Simulation summary

- Ca2BrI3 (P3m1): PBE+D3(BJ) (remark: without LO-TO splitting) highest zone-center phonon frequency 231 cm-1
- cubic rhenium trioxide, uniaxial strain ∥ [001]: +2%, transverse dimensions constant: LDA mean Fermi velocity 8.919 10⁵ m/s, energy relative to the unstrained cell 10.04 meV/atom, uniaxial stress, positive in tension 12.58 GPa
- monoclinic InGaAl2S6 (indium gallium aluminum sulfide) (Cm, no. 8): LDA (remark: doubtful) hole mass (harmonic mean over directions) 0.841 m_e
- Co$_{9}$PtNi$_{2}$ (P4/mmm, No. 123): PBE density of states within about 0.4 eV of the Fermi level 1.075 states/eV per atom, spin polarisation near the Fermi level -63.85 %, largest spin moment on one atom 1.745 μB